* amorphous InGaZnO4, Zn atom (neighbours O at 1.97, 2.00, 2.05 and 2.11 Å; nearest metal In at 2.98 Å; 1.86 Å from the defect) at an O vacancy (charge +2; the missing O was bonded to 1 In, 1 Ga and 2 Zn; nearest metals Zn at 1.9 Å, Ga at 2.4 Å, Zn at 2.5 Å, In at 2.6 Å and Ga at 3.4 Å): LAK on r2SCAN geometries (remark: such values missed their lab check; a learned potential made the glass; includes a lasting rearrangement of the glass) ⁶⁷Zn quadrupolar coupling constant C_Q -13.3 MHz, EFG tensor asymmetry 0.43